PBEsol gives ZrHfCrSe in Amm2 (1 + 1 superlattice) a density of electronic states g(E) within roughly 0.4 eV on either side of the Fermi level of 0.751 states/eV per atom.
LDA gives NbIn in R-3m (remark: doubtful: it includes the strain energy of another functional's geometry) a formation energy from the elements of 0.2 eV atom⁻¹.
SevenNet-0 (machine-learned potential) gives KInAs in C2/m a formation energy from the elements of -0.5 eV atom⁻¹.
PBEsol gives SrNi3 in R-3m a density of electronic states g(E) within roughly 0.4 eV on either side of the Fermi level of 1.241 states/eV per atom.
PET-OMAD-S (machine-learned potential) predicts that In2BPBi2 in I-4m2 has a GH of 19.03 GPa, an E_VRH of 51.05 GPa, an elastic stiffness c11 of 73.76 GPa, an elastic stiffness c12 of 37.71 GPa, an elastic stiffness c13 of 45.83 GPa and an elastic stiffness c33 of 79.57 GPa.
r2SCAN predicts that Eu2Ir3Pt in R-3m has a calculated E_gap of 0.0 eV.
PET-OMat-S (machine-learned potential) predicts that Mn3Fe3Ge2 in Pmmn (2/2 superlattice) has a GH of 87.56 GPa, an E_VRH of 229.5 GPa, a Voigt-Reuss-Hill Poisson ratio ν_VRH of 0.310, a polycrystalline P-wave velocity of 6.109 km s⁻¹, a shear sound speed (polycrystalline) of 3.203 km s⁻¹ and a ΘD (elastic) of 470.9 K.
SevenNet-0 (machine-learned potential) predicts that Gd2B3C2 in Cmmm has a formation energy from the elements of -0.5 eV atom⁻¹.